Computed values

Crystal; Case; Method; Remark; Quadrupole coupling C_Q of ¹¹⁵In [MHz]; Field-gradient asymmetry η
low-density a-InGaZnO₄ (ρ = 4.75 g/cm³); "In atom (bonded to 6 O; to 4 O without the defect; 2.63 Å from the defect) at interstitial H (charge +1; as a hydroxyl; nearest metals Zn at 2.6 Å, In at 2.6 Å, In at 2.7 Å, Ga at 3.3 Å and Ga at 3.6 Å)"; DFT-r2SCAN; "such values missed their lab check, which had only other elements; a learned potential made the glass; includes a lasting rearrangement of the glass"; -161; 0.41